At the B2GP-PLYP-D3(BJ)//ωB97X-D3(BJ) level, the reaction TaF2(g) + e⁻ → TaF⁻(g) + F(g) (remark: not checked against measurements; a ground state's spin is unsure) shows a thermochemical threshold energy at 0 K of 6.06 eV. Measurements on Ru (hexagonal close packed, P63/mmc) find a work function of 4.71 eV. At the LDA on rescaled PBEsol geometries level, elemental ruthenium(40-41) (space group No. 194) (vicinal, unreconstructed, terrace plane: (10-10), terrace termination: short d_12, edge termination: 2nd lowest PBEsol energy, min. CN: 6 (Ru)) (remark: not checked against measurements) shows a work function of 4.90 eV. At the LAK on r²SCAN geometries level, an In atom (bonded to 5 O; to 4 O without the defect; 3.99 Å from the defect) at an O vacancy holding one H (charge -1; as H on metal; the missing O was bonded to 3 In and 1 Zn; nearest metals Zn at 1.7 Å, In at 2.1 Å, In at 2.4 Å, In at 2.5 Å and In at 3.5 Å) in In-Ga-Zn oxide (amorphous, 3:1:2 metal atomic ratio) (remark: such values missed their lab check, which had only other elements; a learned potential made the glass; it may ionize in a larger cell; metals trap two of the electrons, and in HSE06 such forms are almost never as stable as charge +1) shows a quadrupole coupling C_Q of ¹¹⁵In of -205 MHz. According to RPBE ΔSCF on r²SCAN+rVV10 geometries, a Cl atom (in Cl2Si; bonded to Si, and to Ir of the surface) of reacted Si2Cl6 (split into Cl2Si (on Ir and O), Cl3OSi (with O from the slab, on Ir) and Cl (on Ir)) on (2×2)-O_fcc/Ir(111) at θ_O = 0.25 (coverage = 0.98/nm2) (remark: its lab check passed, but had no case like this; other products may be lower) has a core-level Cl 2p3/2 binding energy (from the Fermi level, calibrated to one measured line) of 198.86 eV.